When ordered In0.75Ga0.25 (space group P4/mmm) is calculated with r2SCAN, the unscreened Drude plasma energy is 10.22 eV, the ħω of the lowest plasmon is 11.53 eV, the −Re(ε)/Im(ε) at a wavelength of 633 nm is 2.3, the αs (opaque sample) is 10 %, the visible light transmission (VLT) through a 10 nm film is 13 % and the width of the photon-energy range with hyperbolic dispersion is 0.00 eV.
When YbS2 (space group P-1) is calculated with r2SCAN, the logarithmic volume derivative of the magnetic moment is 0.36 and the bulk modulus B is 63.7 GPa.
We ran r2SCAN+rVV10 on RbLi2SbS4 (space group I-42m) and found that its V/N is 25 Å³/atom.
When KCa2PuO6 (space group R3) is calculated with r2SCAN, the ab-plane hole mass is 15 m0 and the c-axis hole mass mh,c is 16 m0.
We ran r2SCAN+rVV10 on C4H4ON2S (space group P-1) and found that its per-atom electron population of the occupied N(2p) states is 3.5, its occupied N 2p band center relative to the valence band maximum is -6.42 eV, its per-atom electron population of the occupied S(3p) states is 4.4 and its occupied S 3p band center relative to the valence band maximum is -1.24 eV.
We ran r2SCAN+rVV10 on RbBaPSe4 (space group P21/m) and found that its effective mass of electrons along the crystallographic b axis is 0.52 m0, its electron effective mass at 2° from [10−1] is 0.93 m0 and its electron effective mass at 18° from [101] is 1.7 m0.
When YPt7 intermetallic (space group Fm-3m) is calculated with r2SCAN, the E_form is -0.5 eV per atom.
We ran r2SCAN+U shifted to the HSE06 gap on SrMn3(AsO4)3 (space group Imma) and found that its static refractive index n(0) is 1.92, its ε∞ is 3.67, its real refractive index (589 nm) is 2.34, its birefringence in the long-wavelength limit is 0.146, its birefringence at 589 nm is 1.119 and its photon energy at which the direct absorption coefficient reaches 1 μm⁻¹ is 1.70 eV.
When La6CO3N2 (space group C2/m) is calculated with r2SCAN, the stiffness coefficient c44 is 75.6 GPa, the stiffness coefficient c55 is 61.0 GPa, the stiffness coefficient c66 is 62.1 GPa, the stiffness coefficient c15 is 10.1 GPa, the stiffness coefficient c25 is -2.8 GPa and the stiffness coefficient c35 is 0.8 GPa.
When TaRh4Pt2 intermetallic (space group P1) is calculated with r2SCAN, the Ta 5d PDOS at EF (states/eV/Ta atom) is 0.43, the Rh 4d PDOS at EF (states/eV/Rh atom) is 1.01 and the Pt 5d PDOS at EF (states/eV/Pt atom) is 0.55.
We ran HSE06 on K2(PF6)Br (space group C2/m) and found that its calculated lowest direct bandgap is 5.95 eV, its calculated band gap with SOC is 5.80 eV and its calculated minimum direct band gap with spin-orbit coupling is 5.80 eV.
When ZrPtAg intermetallic (space group I4mm) is calculated with r2SCAN, the unscreened Drude plasma energy is 4.29 eV, the smallest principal Drude plasma energy ħω_p is 4.12 eV, the ħω of the lowest plasmon is 11.49 eV, the interband threshold energy Eib is 0.74 eV, the αs (opaque sample) is 53 % and the visible light transmission (VLT) through a 10 nm film is 26 %.